Computed values

The (010) surface of CuPS (Pnma) was studied in r2SCAN, where its work function equals 5.28 eV.